{"compound": "Ir₅MgSc₆", "space_group": "Immm", "method": "DFT-r2SCAN", "shear modulus [GPa]": 69, "Young's modulus [GPa]": 181}